formula & space group & functional & calculated band gap E$_{g}$ [eV] \\
\hline
Mg5 Po3 Te2 & #36 & r2SCAN+rVV10 & 2.28 \\
RbTaSe3 & Cmc21 & HSEsol & 0.34 \\
Al1 C2 Cs1 N4 & #140 & DD-RSH-CAM with spin-orbit coupling & 6.70 \\
Tl2MgSnTe4 & I-42m & hybrid DFT (HSE06) & 1.12 \\